Computed values

amorphous Si0.8Al0.2N1.27 on GaN was studied in r²SCAN with hybrid band edges (remark: a learned potential made the glass; this method failed a lab check: barrier for electrons), where its electron barrier equals 1.712 eV.